When hexagonal Ta₅P₆ [P6₃/mcm] is calculated with PBEsol, the theoretical energy gap is 0.00 eV.
We ran PBE on WO3 [P4/nmm] (+3% uniaxial strain along [110], other dimensions held) and found that its E(ε) − E(0) is 19.74 meV atom⁻¹ and its stress along the uniaxial loading direction (positive for tension) is 14.41 GPa.
When tetragonal Pb₂SnZrO₆ [P4/mmm] is calculated with PBE, the atomic volume is 14.6 Å3/atom.
We ran PBEsol on monoclinic Li₂TaNbO₆ [C2/c] and found that its E_form is -2.68 eV atom⁻¹.
When tetragonal NbSiP [P4/nmm] is calculated with PET-OMat-S (machine-learned potential), the min. optical phonon freq. at Γ (imag. as negative) is 142.7 1/cm.
When trigonal CdHg₃Zn₂O₆ [P3m1] (at 6 GPa) is calculated with HSE06, the theoretical energy gap is 0.00 eV.
When cubic Y₂O₃ is calculated with PBE, the average electron effective mass is 0.54 m_e.
When tetragonal Ti₅AlI₂ [I4/mmm] is calculated with LDA (remark: doubtful: the average over energy may be far from the value at the Fermi level itself, and can even change the other way), the electronic density of states near the Fermi level (within about 0.2 eV) is 1.023 states/eV per atom.